Within RPBE, NbNiSi (210) [Pnma] (remark: on (210), with the saddle 0.29 eV below the gas) is found to have a DFT-RPBE H2S dissociation barrier starting from the gas-phase molecule of 0.00 eV.